When Zn$_{3}$MoZr$_{4}$ in P4/mmm, no. 123 is calculated with r²SCAN, the heat of formation is -0.26 eV atom⁻¹.